First-principles data

Within DFT (PBEsol), As diffusing interstitially in tetragonal ZrSiO<sub>4</sub> in I4<sub>1</sub>/amd (path: the lowest for long-range travel along one line, charge -1) (remark: a rival form or path lies close; not checked against measurements) is found to have a lowest principal value of the saddle's elastic dipole less the ground state's orientation average (positive if it expands the crystal) of -0.9 eV, a middle principal value of the saddle's elastic dipole less the ground state's orientation average (positive if it expands the crystal) of 0.4 eV and a highest principal value of the saddle's elastic dipole less the ground state's orientation average (positive if it expands the crystal) of 6.2 eV. C on O's site in monoclinic HfO2 in P21/c (charge -2, at a 4-fold site of O, C1 symmetry, local vibrational mode: the only one) was studied in r2SCAN meta-GGA (remark: its lab check passed, but had no case like this; may lie within the host's longitudinal optical band), where its harmonic wavenumber equals 864 cm-1 and its harmonic wavenumber (¹³C in place of ¹²C at the defect's C) equals 838 cm-1. CsCl-type MgAu was studied in r2SCAN meta-GGA, where its lattice constant a equals 3.2705 Å. As measured, it has a = 3.259 Å (CsCl type). Mn<sub>Hf</sub> in monoclinic ordered Hf<sub>0.5</sub>Zr<sub>0.5</sub>O<sub>2</sub> in Pc (spin state with total moment 2 μB for defect charge +1 and 3 μB for defect charge 0) was studied in r2SCAN meta-GGA (remark: the spin is unsure; may be a broken-symmetry spin state; such energies were too low in their lab check), where its vertical emission energy if radiative (electron capture at charge +1) equals 3.35 eV. polar orthorhombic (Pca21) ZrO2 (clamped to the polar phase's (001) plane at -2% biaxial strain, in its own lowest orientation) was studied in DFT (PBEsol) (remark: not checked against measurements), where its energy relative to the polar Pca21 film equals -22.2 meV per formula unit. Within B2GP-PLYP-D3(BJ)//ωB97X-D3(BJ), the gas-phase dissociative electron attachment e⁻ + InMe3(NHMe2) → InMe2(NHMe2)⁻ (as loosely held pieces) + CH3 (remark: not checked against measurements) is found to have a thermochemical threshold energy at 0 K of 1.98 eV. Cl occupying the oxygen site in a-InGaZnO<sub>4</sub> cooled from the melt at 270 K/ps (charge +1, as a chloride ion, with Cl bonded to In at 2.53 Å, In at 2.56 Å) was studied in r2SCAN meta-GGA (remark: a learned potential made the glass), where its highest harmonic wavenumber of the defect's atoms, with the host held equals 271 cm-1 and its Bader charge of that Cl equals -0.63 e. CH2F2 adsorbed on β-Si3N4(0001) with 6.0 NH2 and 6.0 NH per nm² (coverage 0.67 per nm², intact) was studied in r2SCAN+rVV10, where its shortest nonbonded distance from adsorbate H to surface N equals 2.62 Å, its largest change in C-F bond length on adsorption equals 0.008 Å and its largest change in C-H bond length on adsorption equals -0.005 Å. interstitial O in a non-crystalline In-Ga-Zn mixed oxide (In:Ga:Zn = 1:1:4 by moles of metal) (at a site where it rests at charge 0 as a peroxide ion, with O bonded to Zn at 1.94 Å, Zn at 1.94 Å, In at 2.54 Å, and O bonded to In at 2.12 Å, Zn at 2.21 Å) was studied in r2SCAN meta-GGA (remark: a learned potential made the glass; not checked against measurements, and a related check on crystals missed; a single hole may be bound too weakly; one site in one model; a lower form of another sort isn't counted), where its transition level below conduction band (0/-1) equals 0.43 eV, its transition level below conduction band (-1/-2) equals 1.13 eV, its transition level above valence band (0/-1) equals 0.73 eV and its transition level above valence band (-1/-2) equals 0.03 eV. the Σ83 (119)[1-10] symmetric tilt grain boundary in diamond-cubic Si was studied in r2SCAN meta-GGA (remark: a lower structure may exist; may depend on the cell's size), where its shortest Si-Si distance equals 2.28 Å. The reaction SiH4(g) → SiH3* + H* (dissociative adsorption; SiH3 goes to the As atom and H to the Al atom) at two bonded surface atoms (bare Al and bare As) on bare AlAs(110) (cell area 1.36 nm²) was studied in RPBE//r2SCAN+rVV10 (remark: not checked against measurements), where its adsorption energy before reaction (negative if bound) equals 0.03 eV and its reaction energy (from the separated reactants to the product) equals -0.11 eV. Ru<sub>Ga</sub> in zinc-blende GaSb was studied in HSE06 hybrid DFT, where its highest stable charge equals 1 e and its lowest stable charge equals -1 e. Within rev-vdW-DF2, SiCl<sub>2</sub>CH<sub>3</sub> on the Sc/Si-terminated ScSi(010) surface (c < a < b setting) (remark: the program warned about an electronic state; some starts fell apart, so it may be short-lived) is found to have a net Bader charge on the adsorbate of -0.89 e, a work function change on adsorption (one adsorbate per 1.16 nm²) of 0.41 eV and a highest harmonic wavenumber of the adsorbate of 3026 cm-1. Within DFT (PBEsol), tetragonal (P42/nmc) Hf<sub>0.5</sub>Zr<sub>0.5</sub>O<sub>2</sub> with uncompensated O vacancies on 4.69% of the O sites (fully relaxed Hf<sub>16</sub>Zr<sub>16</sub>O<sub>61</sub> supercell, one special quasi-random structure) (remark: not checked against measurements) is found to have a shortest edge of the pseudocubic cell of 5.048 Å, a middle edge of the pseudocubic cell of 5.049 Å and a longest edge of the pseudocubic cell of 5.155 Å. Within r2SCAN meta-GGA, complex of one oxygen vacancy and 2 fluorine atoms near the a-SiO<sub>2</sub>/a-InGaZnO<sub>4</sub> interface (0.7 Å into the a-InGaZnO<sub>4</sub> from interface 2) (remark: one site in one model; a lower structure may be missing; not checked against measurements) is found to have a binding energy (positive if bound) relative to 2 separate atoms of interstitial F 3.8 Å into the amorphous SiO2 (Fermi level at mid-gap of amorphous InGaZnO4) of 3.54 eV and a binding energy (positive if bound) relative to 2 separate atoms of interstitial F 3.8 Å into the amorphous SiO2 (Fermi level at the CBM of amorphous InGaZnO4) of 3.54 eV. monoclinic (P21/c) ZrO2 with Ca on 3.12% of the cation sites and Mo on 3.12% of the cation sites (stress-free, one quasi-random Zr30CaMoO64 cell) was studied in DFT (PBEsol) (remark: not checked against measurements), where its shortest edge of the pseudocubic cell equals 5.130 Å, its middle edge of the pseudocubic cell equals 5.214 Å and its longest edge of the pseudocubic cell equals 5.291 Å. Within PBEsol on rescaled r2SCAN geometries, an isolated [110] wire in vacuum, 1.28 nm in diameter, of cubic Al in Fm-3m (23-atom repeat unit) (remark: not checked against measurements) is found to have an excess energy over the bulk crystal (0 K) of 0.352 eV/atom and an excess energy per nominal surface area (0 K) of 1.12 J/m². Within HSE06 hybrid DFT, Pd diffusing interstitially in sapphire (Al<sub>2</sub>O<sub>3</sub>) (path: the lowest for long-range travel within one plane, charge 0) (remark: not checked against measurements) is found to have a migration barrier of 1.56 eV, a migration volume (positive if pressure raises the barrier) of 4.6 Å³, a slope of the migration barrier with tensile biaxial strain in the (001) plane of 7 meV/%, a slope of the migration barrier with tensile strain under uniaxial stress along [100] (minimum over orientations) of -51 meV/% and a slope of the migration barrier with tensile strain under uniaxial stress along [100] (maximum over orientations) of 39 meV/%. [Bi(C<sub>2</sub>H<sub>6</sub>O<sub>7</sub>P<sub>2</sub>)(H<sub>2</sub>O)<sub>6</sub>]+ in water (dodecahedral, singlet, ligand bound by 2 phosphoryl O, protonated at alcohol O and phosphoryl O ×2; ligand, in any protonation state: 1-hydroxyethane-1,1-diphosphonate) was studied in ωB97M-V/SMD//B3LYP-D4 with 12 explicit outer waters, where its total intrinsic atomic orbital charge on the outer waters equals 0.46 e. C-substituted Ta(110) (one host atom replaced in the top layer) (relaxed C position: off-site) was studied in RPBE on rescaled rev-vdW-DF2 geometries (remark: the same calculation in rev-vdW-DF2 missed its lab check on pure metals), where its substitution energy (C taken from gaseous CH4 minus 2 H2, Ta returned to solid Ta) equals 1.64 eV and its segregation energy (from the like site 4.6 Å deep, negative if this site is favored) equals -1.54 eV. An O atom (bonded to 2 In and 2 Zn at 2.05 to 2.19 Å) in amorphous 1:2:1 indium-gallium-zinc oxide (defect-free quenched configuration #4) was studied in LAK on r2SCAN geometries (remark: such values missed their lab check; a learned potential made the glass; the sign means little, as η is near 1), where its quadrupole coupling C_Q of ¹⁷O equals -1.85 MHz. hexagonal BaPdAs in P-6m2 (r2SCAN lattice parameters and atomic positions) was studied in HSE06 hybrid DFT (remark: without dispersion, so weakly bound layers or chains may lie too far apart), where its product ρλ of resistivity and mean free path (constant mean free path, along a) equals 13.6 ×10⁻¹⁶ Ω m², its product ρλ of resistivity and mean free path (constant mean free path, along c) equals 189 ×10⁻¹⁶ Ω m² and its product ρλ of resistivity and mean free path (constant mean free path, from the conductivity's mean over directions) equals 19.6 ×10⁻¹⁶ Ω m². Within r2SCAN meta-GGA, interstitial O at the Σ3 (111)[1-10] symmetric tilt grain boundary in CsCl-type RuAl (1.62 solute atoms per nm²) is found to have a shortest O-Al distance of 1.88 Å, a shortest O-Ru distance of 2.33 Å, a Bader charge of the O solute of -1.57 e and an expansion normal to the boundary, relative to the clean one of 0.02 Å. Within ωB97M-V//ωB97X-D3(BJ), the gas-phase electron-impact dissociative ionization e + TaF<sub>5</sub>(OH<sub>2</sub>) → TaF<sub>4</sub>(OH<sub>2</sub>)⁺ + F + 2e (remark: not checked against measurements) is found to have a thermochemical threshold energy at 0 K of 12.85 eV. Within r2SCAN+rVV10//rev-vdW-DF2, solid W(C12H18)(CO)3 (C12H18 has SMILES Cc1c(C)c(C)c(C)c(C)c1C) (molecular crystal, space group Pbca, 8 formula units per primitive cell, hypothetical packing copied from the Cr analogue) (remark: the same calculation in rev-vdW-DF2 missed its lab check on differences between like compounds) is found to have a static sublimation energy (no vibrations) of 142.7 kJ/mol and a sublimation enthalpy at 298 K (estimated as the static energy minus 2RT) of 137.7 kJ/mol. Within HSE06 (partly with r2SCAN force constants) + T-matrix and Boltzmann transport, Cu<sub>i</sub> in zinc-blende GaP in F-43m (defects of charge +1, ignoring scattering from mobile carriers) (remark: the same calculation in r2SCAN missed its lab check on dopants that give free carriers; the defect's scattering is probably a little low; may not be converged in the phonon mesh) is found to have a threshold defect concentration (lowering the lattice thermal conductivity at 300 K by 10%) of 9.5e+17 cm⁻³ and a threshold defect concentration (lowering the lattice thermal conductivity at 300 K by 50%) of 2.7e+19 cm⁻³. the fcc Cu(111) / D022 Al3Hf(112) junction (stack given from the bottom upwards, 15:3 matched surface cells, coherency strain up to 3%, azimuthal misorientation 11° between successive crystals' close-packed rows) was studied in PBEsol + Landauer transport (remark: the same calculation in r2SCAN missed its lab check on sharp joins of pure metals; an idealized interface), where its specific resistance equals 1.38 fΩ m², its mean electron reflection probability (incident from the lower Cu) equals 68.5 %, its mean electron reflection probability (incident from the upper Al3Hf) equals 27.9 % and its Landauer conductance per area equals 0.3496 ×10¹⁵ S/m². Within LAK with a full core hole on r2SCAN geometries, an O atom (neighbours Zn at 1.98 Å (which has 5 O), In at 2.13 Å (6 O), In at 2.15 Å (6 O), In at 2.22 Å (7 O)) in amorphous In-Ga-Zn oxide (In:Ga:Zn = 10:1:1) (defect-free, quenched sample 3, 1 eV broadening, energy scale calibrated to ZnO's measured peak) (remark: not checked against measurements; a learned potential made the glass) is found to have a peak cross-section of the O K-edge absorption (1st of 2 peaks) of 0.96 Mb and a peak cross-section of the O K-edge absorption (2nd of 2 peaks) of 0.71 Mb. Within r2SCAN meta-GGA, an O atom (bonded to 3 In and 1 Zn; 3.59 Å from the defect) at interstitial H (charge -1; as H on metal; nearest metals Ga at 1.6 Å, Ga at 2.0 Å, Zn at 2.6 Å, Zn at 3.1 Å and In at 3.3 Å) in amorphous 2:1:3 indium-gallium-zinc oxide (remark: not checked against measurements; a learned potential made the glass; usually not the lowest form at this charge; without the cell's charged background, about 0.2 eV higher per unit of positive charge; with the core hole its sign may differ) is found to have an initial-state O 1s binding-energy shift (relative to its element's mean in the defect-free film) of -0.22 eV and an initial-state O 1s binding-energy shift (relative to the same atom without the defect) of -0.04 eV. SiH2I2 adsorbed on Si-terminated PtSi(011) (axes b < a < c) precovered with 3.8 CH2CHCH2 per nm² (supercell area of 1.58 nm²) was studied in rev-vdW-DF2 (remark: this method missed its lab check on clean surfaces), where its adsorption energy (negative if bound) equals -0.52 eV. Co<sub>Mg</sub> in cubic MgO in Fm-3m (defect conc. 1E20/cm³, zero charge, 3 unpaired e⁻) was studied in r2SCAN + T-matrix and Boltzmann transport (remark: this method missed its lab check; leaves out scattering by the defect's spin or reorientation), where its reduction of the lattice thermal conductivity at 300 K equals 15 % and its added thermal resistivity at 300 K equals 3.3 m K/kW. adsorbed TaCl<sub>5</sub> on the clean (001) surface of C54-TiSi<sub>2</sub> (coverage 0.64 per nm², reacted: split into TaCl4 (on Si and Ti) and Cl (on Ti), 1 Ta-Cl bond opened) was studied in rev-vdW-DF2 (remark: not checked against measurements; the thin slab distorts; the surface is metastable, as it has a lower form; other products may be lower), where its reactive adsorption energy from the gas (negative if exothermic) equals -5.53 eV.